[HSE] interstitial H in amorphous In-Ga-Zn oxide (In:Ga:Zn = 2:1:3), mean over sites (remark: a learned potential made the glass; not checked against measurements): lowest single-hop barrier for proton transfer to another O, charge +1 = 0.55 eV
[rev-vdW-DF2] the reaction CH3COH* → CH3CO* + H* on Rh(111) (remark: not checked against measurements): ΔE_r (each adsorbed species calculated separately) = -0.59 eV